compound, system, theory, remark, isotropic ¹⁷⁷Hf hyperfine coupling a [MHz], axial ¹⁷⁷Hf hyperfine coupling b (A∥ = a + 2b) [MHz]
m-hafnium(IV) oxide, "W at the Hf position (W_Hf), charge +1, spin 1/2, about C1 symmetry, nucleus: Hf with 7 O at 2.04 to 2.28 Å, 3.41 Å from the atom with the most spin", PBEsol on HSE06 geometries, hardly checked against measurements for such a metal; the isotropic part lacks core polarization, 7.20, 0.78